Computed values

With LAK, we obtain for tetragonal Fe$_{2}$PdPt (I$\bar{4}$m2) (remark: doubtful: it includes the strain energy of another functional's geometry) a mixing enthalpy with respect to I41/amd FePt and I41/amd FePd of -21.07 meV per atom.